Calculated properties

Compound & Symmetry & Case & Theory & Remark & Result & measured \\
\hline
SnGeSi2O8 & #65 & at p = 10 GPa & rigid-ion Morse (force field) & - & volume 9.1 Å³ per atom & - \\
D019 Mn3Ga & P63/mmc & on the lattice of Mn3Sn & PBEsol & - & density of states within about 0.2 eV of the Fermi level 1.245 states/eV per atom; spin polarisation near the Fermi level 13.19 %; largest spin moment on one atom 2.697 μB & unstrained Mn3Ga (D0_19, P63/mmc): ordered moment 2.4 μB (for Mn) \\
Sn4S2TeSe & #6 & -1.2% (001) biaxial strain & LDA & doubtful & calculated smallest direct gap 0.734 eV & - \\
PdAu7 & Cmmm & -2% uniaxial strain along [100] & WC & doubtful & energy relative to the unstrained cell 1.028 meV/atom & - \\
BaSnP2O8 & C2/m & - & PBE & without LO-TO splitting & highest zone-center phonon 1129 cm⁻¹ & - \\
OsSb2 & #58 & +2% [100] uniaxial strain & PBEsol & without LO-TO splitting & highest zone-center phonon 231 cm⁻¹ & - \\
WIrCoNi & #47 & - & PBEsol & - & density 16.44 g/cm³; mean distance to the nearest neighbour 2.572 Å; lattice constant a 3.634 Å; lattice constant b 3.641 Å; lattice constant c 3.768 Å; mean distance from the W site to its 12 nearest neighbours 2.603 Å & - \\
InGa2AlSe6 & #146 & - & r2SCAN & doubtful: the gap is so narrow that the bands may be crossed or inverted & calculated band gap 0.13 eV & - \\